DFT results

compound	system	theory	remark	result
amorphous In-Ga oxide (In:Ga = 2:1)	O atom (bonded to 4 In; to 3 In and 1 Ga without the defect; 1.98 Å from the defect) at an O vacancy holding one H (charge +1; as H on metal; the missing O was bonded to 4 In; nearest metals In at 2.0 Å, In at 2.3 Å, In at 2.4 Å, In at 2.5 Å and In at 3.3 Å)	HSE06 on r2SCAN geometries	such values missed their lab check; a learned potential made the glass; includes a lasting rearrangement of the glass	C_Q(¹⁷O) 3.26 MHz
ZB gallium monoarsenide	pair made of interstitial H and an As-on-Ga antisite defect, 0 charge state, S = 1/2, near-C3v symmetry	HSE	this charge is never the stable one	total net spin on arsenic atoms 0.87 electrons; total net spin on gallium atoms 0.13 electrons; total net spin on hydrogen atoms 0.00 electrons